DFT results

Q: What does r²SCAN give for Br₂NaRb (space group P4/nmm)?
A: The highest Γ-point phonon frequency of the simulation cell is 211.7 cm⁻¹.

Q: What does PBEsol give for CoSnSi (space group P21/m)?
A: The calculated bandgap is 0.00 eV.

Task: estimate the MS-PBEl result for W2C (space group I4/mcm).
Answer: N(E) within ~0.4 eV of EF 0.512 states/eV per atom

Q: What does MS-B86bl give for TaMo2N3 (space group R32)?
A: The formation energy from the elements is -0.43 eV/atom.